Simulation summary

Calculations on SnInCu2La [No. 129] with DFT (r2SCAN) yield a spectral reflectance R(λ) at 450 nm of 46 %, a spectral reflectance R(λ) at 550 nm of 49 %, a spectral reflectance R(λ) at 633 nm of 49 % and a spectral reflectance R(λ) at 650 nm of 50 %. With DFT (r2SCAN), we obtain for GaY2Se [No. 63] a spectral reflectance R(λ) at 450 nm of 33 %, a spectral reflectance R(λ) at 550 nm of 39 %, a spectral reflectance R(λ) at 633 nm of 42 % and a spectral reflectance R(λ) at 650 nm of 43 %. With DFT (r2SCAN), we obtain for AuAgSe2 [No. 12] a spectral reflectance R(λ) at 450 nm of 42 %, a spectral reflectance R(λ) at 550 nm of 44 %, a spectral reflectance R(λ) at 633 nm of 47 % and a spectral reflectance R(λ) at 650 nm of 48 %. Calculations on MnLaC2 [No. 38] with DFT (r2SCAN) yield a spectral reflectance R(λ) at 450 nm of 40 %, a spectral reflectance R(λ) at 550 nm of 46 %, a spectral reflectance R(λ) at 633 nm of 46 % and a spectral reflectance R(λ) at 650 nm of 45 %. With DFT (r2SCAN), we obtain for Ca2PdPt3Zn4 [P-4m2] a spectral reflectance R(λ) at 450 nm of 56 %, a spectral reflectance R(λ) at 550 nm of 65 %, a spectral reflectance R(λ) at 633 nm of 66 % and a spectral reflectance R(λ) at 650 nm of 66 %. Calculations on AuF (gold(I) fluoride) [No. 62] with r2SCAN+rVV10 yield a spectral reflectance R(λ) at 450 nm of 33 %, a spectral reflectance R(λ) at 550 nm of 35 %, a spectral reflectance R(λ) at 633 nm of 37 % and a spectral reflectance R(λ) at 650 nm of 37 %. Calculations on CoSc2P [No. 11] with DFT (r2SCAN) yield a spectral reflectance R(λ) at 450 nm of 51 %, a spectral reflectance R(λ) at 550 nm of 56 %, a spectral reflectance R(λ) at 633 nm of 57 % and a spectral reflectance R(λ) at 650 nm of 57 %. Calculations on BiGa2Pd9 [No. 123] with DFT (r2SCAN) yield a spectral reflectance R(λ) at 450 nm of 64 %, a spectral reflectance R(λ) at 550 nm of 65 %, a spectral reflectance R(λ) at 633 nm of 66 % and a spectral reflectance R(λ) at 650 nm of 67 %. Calculations on La2CaSbN [No. 123] with r2SCAN+rVV10 yield a spectral reflectance R(λ) at 450 nm of 28 %, a spectral reflectance R(λ) at 550 nm of 13 %, a spectral reflectance R(λ) at 633 nm of 21 % and a spectral reflectance R(λ) at 650 nm of 29 %. Calculations on Al2Co [No. 139] with DFT (r2SCAN) yield a spectral reflectance R(λ) at 450 nm of 52 %, a spectral reflectance R(λ) at 550 nm of 53 %, a spectral reflectance R(λ) at 633 nm of 50 % and a spectral reflectance R(λ) at 650 nm of 49 %. Calculations on Sc5PTe4 [R-3m] with DFT (r2SCAN) yield a spectral reflectance R(λ) at 450 nm of 29 %, a spectral reflectance R(λ) at 550 nm of 25 %, a spectral reflectance R(λ) at 633 nm of 20 % and a spectral reflectance R(λ) at 650 nm of 19 %. With DFT (r2SCAN), we obtain for Y4SnC2S [P-6m2] a spectral reflectance R(λ) at 450 nm of 32 %, a spectral reflectance R(λ) at 550 nm of 41 %, a spectral reflectance R(λ) at 633 nm of 43 % and a spectral reflectance R(λ) at 650 nm of 43 %. Calculations on Y3ScIr4 [P4/mmm] with DFT (r2SCAN) yield a spectral reflectance R(λ) at 450 nm of 31 %, a spectral reflectance R(λ) at 550 nm of 53 %, a spectral reflectance R(λ) at 633 nm of 66 % and a spectral reflectance R(λ) at 650 nm of 67 %. With DFT (r2SCAN), we obtain for Hf2Al3Ge2 [C2/m] a spectral reflectance R(λ) at 450 nm of 55 %, a spectral reflectance R(λ) at 550 nm of 55 %, a spectral reflectance R(λ) at 633 nm of 56 % and a spectral reflectance R(λ) at 650 nm of 56 %. With DFT (r2SCAN), we obtain for La4CS3 [P2/c] a spectral reflectance R(λ) at 450 nm of 18 %, a spectral reflectance R(λ) at 550 nm of 18 %, a spectral reflectance R(λ) at 633 nm of 18 % and a spectral reflectance R(λ) at 650 nm of 18 %. Calculations on Sn2GaTa5 [No. 140] with DFT (r2SCAN) yield a spectral reflectance R(λ) at 450 nm of 49 %, a spectral reflectance R(λ) at 550 nm of 50 %, a spectral reflectance R(λ) at 633 nm of 53 % and a spectral reflectance R(λ) at 650 nm of 53 %. Calculations on SrMgGa3 [Cmcm] with DFT (r2SCAN) yield a spectral reflectance R(λ) at 450 nm of 50 %, a spectral reflectance R(λ) at 550 nm of 47 %, a spectral reflectance R(λ) at 633 nm of 50 % and a spectral reflectance R(λ) at 650 nm of 51 %. Calculations on L12 triiron aluminide with DFT (r2SCAN) yield a spectral reflectance R(λ) at 450 nm of 55 %, a spectral reflectance R(λ) at 550 nm of 62 %, a spectral reflectance R(λ) at 633 nm of 70 % and a spectral reflectance R(λ) at 650 nm of 70 %. With DFT (r2SCAN), we obtain for AlRh2Ca [No. 123] a spectral reflectance R(λ) at 450 nm of 49 %, a spectral reflectance R(λ) at 550 nm of 58 %, a spectral reflectance R(λ) at 633 nm of 60 % and a spectral reflectance R(λ) at 650 nm of 59 %. Calculations on Ga2PtZr2 [No. 127] with DFT (r2SCAN) yield a spectral reflectance R(λ) at 450 nm of 51 %, a spectral reflectance R(λ) at 550 nm of 49 %, a spectral reflectance R(λ) at 633 nm of 48 % and a spectral reflectance R(λ) at 650 nm of 49 %. With DFT (r2SCAN), we obtain for SnZn2Zr2 [No. 65] a spectral reflectance R(λ) at 450 nm of 49 %, a spectral reflectance R(λ) at 550 nm of 49 %, a spectral reflectance R(λ) at 633 nm of 54 % and a spectral reflectance R(λ) at 650 nm of 55 %. With DFT (r2SCAN), we obtain for In4NiBa [No. 63] a spectral reflectance R(λ) at 450 nm of 60 %, a spectral reflectance R(λ) at 550 nm of 63 %, a spectral reflectance R(λ) at 633 nm of 66 % and a spectral reflectance R(λ) at 650 nm of 67 %. Calculations on Co7Hf4Si6 [No. 229] with DFT (r2SCAN) yield a spectral reflectance R(λ) at 450 nm of 52 %, a spectral reflectance R(λ) at 550 nm of 49 %, a spectral reflectance R(λ) at 633 nm of 58 % and a spectral reflectance R(λ) at 650 nm of 59 %. With DFT (r2SCAN), we obtain for HgAu4P10 [No. 160] a spectral reflectance R(λ) at 450 nm of 40 %, a spectral reflectance R(λ) at 550 nm of 34 %, a spectral reflectance R(λ) at 633 nm of 36 % and a spectral reflectance R(λ) at 650 nm of 36 %. With DFT (r2SCAN), we obtain for Zn3AuNi2ZrHf2 [No. 38] a spectral reflectance R(λ) at 450 nm of 58 %, a spectral reflectance R(λ) at 550 nm of 60 %, a spectral reflectance R(λ) at 633 nm of 56 % and a spectral reflectance R(λ) at 650 nm of 54 %. Calculations on SnYBa2O6 [No. 225] with DFT (r2SCAN) yield a spectral reflectance R(λ) at 450 nm of 9 %, a spectral reflectance R(λ) at 550 nm of 7 %, a spectral reflectance R(λ) at 633 nm of 5 % and a spectral reflectance R(λ) at 650 nm of 4 %. Calculations on AgRhZr4 [No. 123] with DFT (r2SCAN) yield a spectral reflectance R(λ) at 450 nm of 59 %, a spectral reflectance R(λ) at 550 nm of 59 %, a spectral reflectance R(λ) at 633 nm of 59 % and a spectral reflectance R(λ) at 650 nm of 59 %. Calculations on AlAu11Ba [No. 12] with DFT (r2SCAN) yield a spectral reflectance R(λ) at 450 nm of 51 %, a spectral reflectance R(λ) at 550 nm of 63 %, a spectral reflectance R(λ) at 633 nm of 68 % and a spectral reflectance R(λ) at 650 nm of 69 %. Calculations on ordered HfGa0.5Al1.5 [No. 166] with DFT (r2SCAN) yield a spectral reflectance R(λ) at 450 nm of 58 %, a spectral reflectance R(λ) at 550 nm of 56 %, a spectral reflectance R(λ) at 633 nm of 59 % and a spectral reflectance R(λ) at 650 nm of 59 %. Calculations on PdTa2Se4S2 [No. 12] with r2SCAN+rVV10 yield a spectral reflectance R(λ) at 450 nm of 37 %, a spectral reflectance R(λ) at 550 nm of 35 %, a spectral reflectance R(λ) at 633 nm of 35 % and a spectral reflectance R(λ) at 650 nm of 35 %. Calculations on AgRhSc2 [No. 123] with DFT (r2SCAN) yield a spectral reflectance R(λ) at 450 nm of 31 %, a spectral reflectance R(λ) at 550 nm of 35 %, a spectral reflectance R(λ) at 633 nm of 50 % and a spectral reflectance R(λ) at 650 nm of 52 %. With DFT (r2SCAN), we obtain for In5La2Ge [No. 55] a spectral reflectance R(λ) at 450 nm of 67 %, a spectral reflectance R(λ) at 550 nm of 71 %, a spectral reflectance R(λ) at 633 nm of 73 % and a spectral reflectance R(λ) at 650 nm of 73 %.